Simulation summary

## ZnInAsTe (space group R3m)
r2SCAN+rVV10 results
volume: 28 Å^3/atom